According to PBE, TaZr₂NbO₈ (space group P4̄m2) (remark: doubtful: it includes the strain energy of another functional's geometry) has a formation enthalpy of -2.84 eV atom⁻¹. At the MACE-MPA-0 (machine-learned potential) level, C3Si (space group R3m) shows a formation enthalpy of 0.44 eV atom⁻¹. According to PBEsol, MgMnBi (space group F4̄3m) has a formation enthalpy of 0.22 eV atom⁻¹. At the rVV10 level, PbHgTe2 (space group P3m1) shows a formation enthalpy of -0.07 eV atom⁻¹. According to LAK, MgZn₃P₂S (space group P4/mmm) (remark: doubtful: it includes the strain energy of another functional's geometry) has a formation enthalpy of -0.19 eV atom⁻¹. At the revPBE level, IrCu (space group R-3m) shows a formation enthalpy of 0.11 eV atom⁻¹. According to PBE, W₃CrO₁₂ (space group P4/mmm) has a formation enthalpy of -1.91 eV atom⁻¹. At the PBEsol level, InGaAl2O6 (space group R3) (R3 order with 62% unlike pairs) shows a formation enthalpy of -2.44 eV atom⁻¹. At the PBEsol level, Ti₂NiSn (space group Ama2) (remark: doubtful: it includes the strain energy of another functional's geometry) shows a formation enthalpy of -0.30 eV atom⁻¹. At the LDA level, Mn₅O₈ (space group C2/m) (remark: doubtful: it includes the strain energy of another functional's geometry) shows a formation enthalpy of -1.88 eV atom⁻¹. According to PBE, GeInSbS₄ (space group I4̄m2) has a formation enthalpy of -0.25 eV atom⁻¹. At the r2SCAN+D3(BJ) level, GaBP₂ (space group P3m1) (remark: doubtful: it includes the strain energy of another functional's geometry) shows a formation enthalpy of -0.20 eV atom⁻¹. At the PBE level, In₂GaSbAs₂ (space group Imm2) shows a formation enthalpy of -0.22 eV atom⁻¹. According to LDA, RuCu₃ (space group Fm3̄m) has a formation enthalpy of 0.36 eV atom⁻¹. At the PET-OMat-S (machine-learned potential) level, Ru₂Cu (space group Fm3̄m) shows a formation enthalpy of 1.01 eV atom⁻¹. According to r2SCAN+D3(BJ)-ATM, NaCl-type MgTe (initial structure: rock salt) has a formation enthalpy of -1.00 eV atom⁻¹. Measurements on MgTe (wurtzite (B4), P63mc) find a formation enthalpy of -208 kJ/mol, or -1.08 eV/atom (298 K). At the r2SCAN level, GeSc₂S₂Te₂ (space group I4̄m2) shows a formation enthalpy of -1.15 eV atom⁻¹. According to PET-MAD-S 1.6 (machine-learned potential), GaAlAsSb (space group P3m1) has a formation enthalpy of -0.31 eV atom⁻¹. According to PBE, TiHfCN (space group P4/mmm) has a formation enthalpy of -1.32 eV atom⁻¹. According to MACE-MPA-0 (machine-learned potential), KBiAlTaO6 (space group P4mm) has a formation enthalpy of -2.49 eV atom⁻¹. According to PBEsol, a two-dimensional structure of InGaTe₂ has a formation enthalpy of -0.26 eV atom⁻¹. According to PET-OMat-S (machine-learned potential), TaCSi (space group P3₂12) has a formation enthalpy of 0.45 eV atom⁻¹. At the LDA level, MgZnSe₂ (space group Pmn2₁) (remark: doubtful: it includes the strain energy of another functional's geometry) shows a formation enthalpy of -0.93 eV atom⁻¹. At the r2SCAN level, KBiTi2O6 (space group Pmm2) (remark: doubtful: it includes the strain energy of another functional's geometry) shows a formation enthalpy of -2.71 eV atom⁻¹. At the rev-vdW-DF2 level, VSnSSe3 (space group P3m1) shows a formation enthalpy of -0.49 eV atom⁻¹. According to MACE-MPA-0 (machine-learned potential), GaAlP₂ (space group Ima2) has a formation enthalpy of -0.53 eV atom⁻¹. According to PET-MAD-S 1.6 (machine-learned potential), AgAlPt₂F₁₂ (space group P1̄) has a formation enthalpy of -2.06 eV atom⁻¹. At the PBEsol level, HfTiNbN₃ (space group P3̄m1) (ordered, space group P3̄m1, 0% unlike pairs) shows a formation enthalpy of -1.70 eV atom⁻¹. According to PBE+U, CaV2SiO6 (space group C2) has a formation enthalpy of -2.95 eV atom⁻¹. According to SevenNet-l3i5 (machine-learned potential), BaMnPd₂ (space group P4/mmm) has a formation enthalpy of -0.20 eV atom⁻¹. According to PBE+D3(BJ), TiPtSe₂Te₂ (space group Pm) has a formation enthalpy of -0.59 eV atom⁻¹. According to PBEsol, B₂AsSb (space group P4̄m2) has a formation enthalpy of 0.23 eV atom⁻¹.